Computed values

| Compound | Case | Method | Remark | ¹⁷O quadrupolar coupling constant C_Q [MHz] |
|---|---|---|---|---|
| a-InGaZnO₄ cooled at a rate of 3 × 10¹² K/s | O atom (bonded to 1 Ga and 2 Zn; 3.75 Å from the defect) at interstitial H (charge +1; as a hydroxyl; nearest metals Ga at 2.5 Å, Ga at 2.6 Å, In at 2.6 Å, In at 2.7 Å and In at 2.7 Å) | HSE06 on r2SCAN geometries | such values missed their lab check; a learned potential made the glass | 5.69 |